Simulation summary

Crystal  Space group  System  Method  Result
beta-As2Te3  R-3m  -0.8% biaxial strain in the (0001) plane  r2SCAN+rVV10  energy relative to the unstrained cell 1.117 meV/atom; mean in-plane stress, positive in tension -0.777 GPa
Ba3SrAg4Se6  Cm  -0.5% biaxial strain in the (100) plane  DFT-PBEsol  energy relative to the unstrained cell 0.365 meV/atom; mean in-plane stress, positive in tension -0.446 GPa
Cs2SeF2Cl4  I4/mmm  +2.25% uniaxial strain along [110], other dimensions held  DFT (LDA)  energy relative to the unstrained cell 1.431 meV/atom; uniaxial stress, positive in tension 0.799 GPa
CaCuTeF  P4/nmm  -0.75% biaxial strain in the (001) plane  LAK  energy relative to the unstrained cell 0.724 meV/atom; mean in-plane stress, positive in tension -0.749 GPa